Simulation summary

Within LAK on r2SCAN geometries, an O atom (bonded to 1 In and 2 Ga; 3.40 Å from the defect) at an O vacancy (charge 0; the missing O was bonded to 3 Ga; nearest metals Ga at 1.5 Å, Ga at 1.7 Å, Ga at 2.6 Å, Ga at 3.4 Å and Zn at 3.4 Å) in amorphous In-Ga-Zn oxide (In:Ga:Zn = 1:2:1) (remark: such values missed their lab check; a learned potential made the glass) is found to have an oxygen-17 quadrupolar coupling C_Q of 4.81 MHz. Within LAK on r2SCAN geometries, an O atom (bonded to 3 In; 3.52 Å from the defect) at an O vacancy holding one H (charge +1; as H on metal; the missing O was bonded to 3 In; nearest metals In at 2.1 Å, In at 2.2 Å, In at 2.3 Å, In at 3.5 Å and In at 3.8 Å) in amorphous In-Ga-Zn-O (In:Ga:Zn = 10:1:1) (remark: such values missed their lab check; a learned potential made the glass) is found to have an oxygen-17 quadrupolar coupling C_Q of 4.81 MHz. An O atom (bonded to 1 In, 1 Ga and 1 Zn; to 2 In, 1 Ga and 1 Zn without the defect; 3.58 Å from the defect) at an O vacancy holding two H (charge +2; as one H on metal and a hydroxyl; the missing O was bonded to 2 Ga and 1 Zn; nearest metals Ga at 1.8 Å, Zn at 1.9 Å, Ga at 2.4 Å, In at 2.8 Å and Zn at 3.6 Å) in a-InGaZnO4 (cooling rate 270 K/ps) was studied in HSE06 on r2SCAN geometries (remark: such values missed their lab check; a learned potential made the glass; includes a lasting rearrangement of the glass), where its oxygen-17 quadrupolar coupling C_Q equals 4.56 MHz. An O atom (bonded to 1 In and 3 Zn; 2.65 Å from the defect) at an O vacancy (charge 0; the missing O was bonded to 2 In and 2 Zn; nearest metals In at 1.4 Å, Zn at 2.1 Å, In at 2.7 Å, Zn at 3.2 Å and Zn at 3.3 Å) in amorphous In-Zn oxide (In:Zn = 1:3) was studied in LAK on r2SCAN geometries (remark: such values missed their lab check; a learned potential made the glass; includes a lasting rearrangement of the glass), where its oxygen-17 quadrupolar coupling C_Q equals 1.39 MHz. An O atom (bonded to 2 In and 1 Zn; 2.88 Å from the defect) at interstitial H (charge -1; as a hydroxyl; nearest metals Zn at 2.6 Å, In at 2.6 Å, In at 2.7 Å, Ga at 2.8 Å and Ga at 3.1 Å) in amorphous In-Ga-Zn-O (In:Ga:Zn = 4:2:3) was studied in HSE06 on r2SCAN geometries (remark: such values missed their lab check; a learned potential made the glass; it may ionize in a larger cell; metals trap two of the electrons, and in HSE06 such forms are almost never as stable as charge +1), where its oxygen-17 quadrupolar coupling C_Q equals 5.66 MHz. Within r²SCAN, an O atom (bonded to 1 In, 1 Ga and 2 Zn; 3.28 Å from the defect) at an O vacancy (charge 0; the missing O was bonded to 1 In and 3 Zn; nearest metals In at 1.5 Å, Zn at 1.5 Å, Zn at 2.4 Å, Zn at 2.9 Å and In at 3.5 Å) in amorphous In-Ga-Zn-O (In:Ga:Zn = 5:1:6) (remark: such values missed their lab check; a learned potential made the glass; it may ionize in a larger cell) is found to have an oxygen-17 quadrupolar coupling C_Q of -3.15 MHz and an electric-field-gradient (EFG) asymmetry η of 0.46. An O atom (bonded to 1 In and 2 Ga at 1.87 to 2.20 Å) in indium gallium oxide (amorphous, 1 In per 1 Ga) (melt-quench model no. 4, without defects) was studied in LAK on r2SCAN geometries (remark: such values missed their lab check; a learned potential made the glass), where its oxygen-17 quadrupolar coupling C_Q equals 3.32 MHz. An O atom (bonded to 2 Ga and 2 Zn; 3.59 Å from the defect) at interstitial H (charge +1; as a hydroxyl; nearest metals Ga at 2.4 Å, Zn at 2.5 Å, Zn at 2.5 Å, Zn at 2.6 Å and Zn at 2.8 Å) in amorphous Ga-Zn oxide (Ga:Zn = 1:2) was studied in r²SCAN (remark: such values missed their lab check; a learned potential made the glass; includes a lasting rearrangement of the glass), where its oxygen-17 quadrupolar coupling C_Q equals -3.15 MHz and its electric-field-gradient (EFG) asymmetry η equals 0.55.